[MACE-MPA-0 (machine-learned potential)] V7Si (space group I4/mmm): incompressibility = 185 GPa
[DFT-PBEsol] Sc3PdGa5 (space group P-62m): incompressibility = 107 GPa
[SevenNet-l3i5 (machine-learned potential)] monoclinic Ba2SSe5Y4 (space group C2/m): incompressibility = 60 GPa
[DFT (r2SCAN)] Zr8GaCo3 (space group P422): incompressibility = 119 GPa
[PET-OMat-S+D3(BJ) (machine-learned potential)] monoclinic S4SeTeW3 (space group Cm): incompressibility = 59 GPa
[PBE0] half-Heusler GeNiZr: incompressibility = 154 GPa
[PET-MAD-S 1.6+D3(BJ) (machine-learned potential)] triclinic CdHgO6V2 (space group P1): incompressibility = 54 GPa
[DFT-PBEsol] Rb5ClI4 (space group Immm): incompressibility = 12 GPa
[PET-OMAD-S (machine-learned potential)] tetragonal IrPtZnZr (space group I-4m2): incompressibility = 197 GPa
[DFT-PBEsol] orthorhombic AgCs2CuNa4O4 (space group Cmmm) (remark: doubtful: it relaxed to a cell whose proportions differ from the given one's by over 8%): incompressibility = 39 GPa
[DFT-PBEsol] Ti4CoZn3 (space group P4/mmm): incompressibility = 140 GPa
[hybrid DFT (HSE06)] tetragonal Ga2YZn2 (space group I4/mmm): incompressibility = 80 GPa